Computed values

We ran r²SCAN+rVV10 on rhombohedral AuSb₂Tl₅ (space group R3̄m, no. 166) and found that its calculated Eg^SOC is 0.00 eV. We ran r2SCAN meta-GGA on BaAu2InSn (space group P4/nmm) and found that its calculated Eg^SOC is 0.00 eV.